According to rev-vdW-DF2, HgPb3STe3 (space group R3m) has a hole mass (harmonic mean over directions) of 0.262 m_e.
At the OFR2 level, Ca4ZnSe5 (space group R-3m) shows a mean electron mass of 0.61 electron masses.
According to BEEF-vdW, PbCdSSe (space group P63mc, No. 186) (in the unit cell of HgCdSSe) has a lowest optical phonon at the zone centre (negative if imaginary) of -30.33 cm⁻¹.
At the DFT (PBEsol) level, In4GaAsSb4 (space group Imm2, No. 44) shows an elastic Debye temperature of 209.5 K.
At the r2SCAN meta-GGA level, Ta2Ti3Mn (space group R-3m, No. 166) shows an energy of formation of 0.0 eV per atom.
According to SevenNet-0 (machine-learned potential), CdPbF6 (space group R-3) (on the lattice of MgPbF6) (remark: without LO-TO splitting) has a top optical phonon of 506 cm⁻¹.
According to r2SCAN meta-GGA, ZnPbGeO4 (space group Pmc21, No. 26) (remark: without LO-TO splitting) has a top optical phonon of 541 cm⁻¹.
At the HSE06 hybrid DFT level, CsIrO2 (space group P-3m1, No. 164) shows a lowest optical phonon at the zone centre (negative if imaginary) of 36.89 cm⁻¹.
At the rVV10+SOC level, MgCdSe2 (space group P-4m2, No. 115) shows an energy of formation of -0.9 eV per atom.
According to SCAN+rVV10, MoFe3 (space group I4/mmm, No. 139) (remark: doubtful: it relaxed to a cell whose proportions differ from the given one's by over 8%) has a volume of 12 Å³ per atom.
According to HSE06 hybrid DFT, CaMnCr4Se8 (space group F-43m, No. 216) ([111] axis strained uniaxially by +1%) has a volume of 23 Å³ per atom.
At the PBEsol+U+D3(BJ)-ATM level, LuScCu2O2Te2 (space group P4mm) shows a static permittivity of 21.
According to DFT-LDA, Ir5Pt3 (space group P4/mmm, No. 123) (in the unit cell of Ir5Rh3) has a calculated band gap of 0.0 eV.
At the SevenNet-0 (machine-learned potential) level, MgLu2GeO6 (space group R3, No. 146) (biaxially strained by +2.4% in the (0001) plane) shows an energy relative to the unstrained cell of 13.99 meV/atom and a mean in-plane stress, positive in tension of 7.996 GPa.
At the r2SCAN meta-GGA level, ScAl2CNO (space group R-3m, No. 166) ([11-20] axis strained uniaxially by -1.5%) (remark: without LO-TO splitting) shows a top optical phonon of 771 cm⁻¹.
According to SCAN+rVV10, LuAl (space group Pm-3m, No. 221) (ε = +1.6% along [001], all other strain components zero) has a density of states within about 0.2 eV of the Fermi level of 0.371 states/eV per atom, a mean Fermi velocity of 6.766 10⁵ m/s, an energy relative to the unstrained cell of 2.050 meV/atom and a uniaxial stress, positive in tension of 2.237 GPa.
At the HSE06 hybrid DFT level, BeCd2O3 (space group Imm2, No. 44) (biaxially strained by -1.6% in the (001) plane) shows a lowest optical phonon at the zone centre (negative if imaginary) of 66.67 cm⁻¹.
According to DFT (PBEsol), Ta4VCN4 (space group P3m1) has a density of states within about 0.2 eV of the Fermi level of 0.357 states/eV per atom, a shear modulus (Hill average) of 232.8 GPa, a Young's modulus (Hill average) of 569.8 GPa, an elastic constant C11 of 636.8 GPa, an elastic constant C12 of 204.7 GPa and an elastic constant C13 of 145.4 GPa.
According to r2SCAN meta-GGA, TlVF6 (space group R-3m, No. 166) has a hole mass (harmonic mean over directions) of 1.180 m_e.
According to HSE06 hybrid DFT, MoB3 (space group R-3m) has a lowest optical phonon at the zone centre (negative if imaginary) of 266.9 cm⁻¹.
At the DFT (PBEsol) level, ScBiS2 (space group C2/c) shows a shortest distance from Bi to its first shell of neighbours of 2.757 Å and a longest distance from Bi to its first shell of neighbours of 2.757 Å.
At the MACE-MPA-0 (machine-learned potential) level, MgHf2C (space group R3m) shows a lowest optical phonon at the zone centre (negative if imaginary) of 73.65 cm⁻¹.
At the GFN1-xTB (tight binding) level, Al7As5Sb2 (space group I-4m2, No. 119) shows a volume of 23 Å³ per atom.
According to PET-OMAD-S (machine-learned potential), KRhSe2 (space group R3m, No. 160) has an elastic constant C44 of 25.16 GPa, a Poisson's ratio (Hill average) of 0.291, a longitudinal speed of sound in a polycrystal of 4.070 km/s, a transverse speed of sound in a polycrystal of 2.209 km/s and an elastic Debye temperature of 260.6 K.